According to PBEsol, P substituting for Cu at the coincidence interface of Al-terminated θ-CuAl2(001) with Ti(0001) (one solute atom per 1.08 nm², with Ti strained 0.1% and -3.6% to fit a 3:15 surface-cell match at 15° rotation) (remark: the same calculation in r2SCAN missed its lab check; an idealized interface, with no sites tried inside the Ti; the partner has distorted; the interface was relaxed in a higher electronic state; the conductor would break within itself first; the fracture surfaces are metastable) has a Rice-Wang change in the work of separation per solute atom (negative if embrittling) (solute on the Ti fracture surface) of -0.20 eV. According to r²SCAN, a Ga atom (bonded to 4 O; 3.34 Å from the defect) at an O vacancy with one H 6.8 Å away (charge +1; as H on metal; the missing O was bonded to 2 In, 1 Ga and 1 Zn; the metals nearest to the vacant site are Zn at 1.9 Å, In at 1.9 Å, Ga at 2.3 Å, In at 2.5 Å and In at 3.4 Å) in In-Ga-Zn oxide (amorphous, 3:2:1 metal atomic ratio) (remark: not checked against measurements; a learned potential made the glass; includes a lasting rearrangement of the glass; without the cell's charged background, about 0.2 eV higher per unit of positive charge; with the core hole its sign may differ) has an initial-state Ga 1s binding-energy shift (relative to its element's mean in the defect-free film) of 0.29 eV and an initial-state Ga 1s binding-energy shift (relative to the same atom without the defect) of 0.20 eV. According to PBE0-D3(BJ)//ωB97X-D3(BJ), the gas-phase ligand exchange Ir(CH2CHCH2)(CO)3 + SiH3N(CH3)2 → Ir(N(CH3)2)(CO)3 + SiH3CH2CHCH2 (remark: not checked against measurements) has a reaction enthalpy at 298 K of 83.0 kJ/mol. At the r2SCAN+rVV10 level, the band of the bend of CH bonded to two C and Ru (mixed with the C-C stretch of CH bonded to two C and Ru; the 5th highest in wavenumber of 7 such; 7 modes per cell) at the reacting site after the step RuCp2 → C10H9Ru* + H* (RuCp2 dissociates at a C-H bond of a ring) on Ir(111), with a quarter layer of O in fcc hollows (2×2) (lateral cell size 1.0 nm²) (remark: such values missed their lab check in r2SCAN+rVV10; the product may have lower forms) shows a harmonic wavenumber (intensity-weighted mean) of 1042 cm-1 and a harmonic wavenumber with D in place of H of 772 cm-1. At the r2SCAN on r2SCAN+rVV10 geometries level, 2H-MoS2 (P63/mmc) containing 2.3×10²¹ cm⁻³ substitutional Zr_Mo defects (12.5% of Mo sites) (bulk layered material, ordered neutral dopants, lattice constants fixed at pristine r2SCAN+rVV10 values, SOC neglected) (remark: the same calculation in HSE06 missed its lab check) shows a calculated change in the band gap on doping (between the host-like band edges) of -0.206 eV. At the r²SCAN level, an O atom (bonded to 4 In and 1 Zn; 3.18 Å from the defect) at an O vacancy with one H 2.8 Å away (charge -1; as H on metal; the missing O was bonded to 3 In; the metals nearest to the vacant site are In at 1.4 Å, Zn at 2.0 Å, Zn at 2.4 Å, In at 2.5 Å and Zn at 3.2 Å) in amorphous InZnO_x (In/Zn = 2/1) (remark: such values missed their lab check; a learned potential made the glass; the structure isn't a minimum in HSE06; it may ionize in a larger cell; metals trap two of the electrons, and in HSE06 such forms are almost never as stable as charge +1) shows a quadrupole coupling C_Q of ¹⁷O of -1.62 MHz and a field-gradient asymmetry η of 0.49. According to r2SCAN with HSE06 band edges, Ru at the Si position (Ru(Si)) in ZrSiO4 (I41/amd) (remark: a further charge may be stable; the carriers may be the host's own; a charge may not be stable) has a highest stable charge of 3 e and a lowest stable charge of -4 e. According to HISS, an O dangling bond (backed by one Si) with added CH3 near the interface of SiO2 on Si(001) (model 2) (distance from interface 2 into the amorphous SiO2: 3.8 Å) (remark: one site in one model; its depth differs with its charge; the site was built around H, so may be tight; a lower structure may be missing; not checked against measurements) has a passivation reaction energy (negative if exothermic) exchanging atoms with graphite and H2 molecules (Fermi level at mid-gap of Si) of -1.72 eV and a passivation reaction energy (negative if exothermic) from CH4, releasing 1/2 H2 (Fermi level at mid-gap of Si) of -0.27 eV. At the LAK ΔSCF on r2SCAN geometries level, a metal with a share of the trapped electrons at an O vacancy (charge 0) in In-Ga-Zn oxide (amorphous, 1:3:2 metal atomic ratio) (remark: not checked against measurements; a learned potential made the glass; some sites include a lasting rearrangement of the glass) shows a core-level In 3d binding-energy shift (relative to its element's mean in the defect-free film, mean over 15 sites where that is In) of -0.34 eV, a core-level In 3d binding-energy shift (relative to its element's mean in the defect-free film, lowest of 15 sites where that is In) of -0.69 eV, a core-level In 3d binding-energy shift (relative to its element's mean in the defect-free film, highest of 15 sites where that is In) of 0.10 eV, a scatter (1σ) of the core-level In 3d binding-energy shift (over 15 sites where that is In) of 0.22 eV, a core-level In 3d binding-energy shift (relative to its element's mean in the defect-free film, mean over the 6 sites where it's bonded to 3 O) of -0.34 eV and a core-level In 3d binding-energy shift (relative to its element's mean in the defect-free film, mean over the 7 sites where it's bonded to 4 O) of -0.30 eV. According to r²SCAN, C on P's site next to P on In's site in zinc-blende InP (F-43m) (charge -1, C3v symmetry, local vibrational mode: the 5th highest of 6, in a phonon gap) has a share of the mode's kinetic energy (on an In 2.34 Å from the defect's C, the 2nd highest in share of 3 such) of 0.04, a share of the mode's kinetic energy (on an In 2.34 Å from the defect's C, the 3rd highest in share of 3 such) of 0.04, a share of the mode's kinetic energy (on a nearby In, the highest in share of 3 such) of 0.02, a share of the mode's kinetic energy (on a nearby In, the 2nd highest in share of 3 such) of 0.02, a share of the mode's kinetic energy (on a nearby In, the 3rd highest in share of 3 such) of 0.02 and an angle of the motion from a ⟨111⟩ direction (for the defect's P) of 1 degrees. At the r2SCAN on PBEsol geometries level, random substitution of rhodium by rhenium in Rh (Fm-3m) (concentration of 2.9 per 100 host sites) shows a density of states at the Fermi level of 1.1 states/(eV atom). According to ωB97M-V/SMD//B3LYP-D4 with no outer waters, aqueous-phase [Cu(C9H6NO)(H2O)] (distorted T-shaped, singlet, ligand bound by 1 phenolic O and 1 ring N; ligand, in any protonation state: 8-hydroxyquinolinate) has a Wiberg bond order from Cu to the ligand's ring N of 0.23, a Wiberg bond order from Cu to the ligand's phenolic O of 0.09 and a Wiberg bond order from Cu to water of 0.17.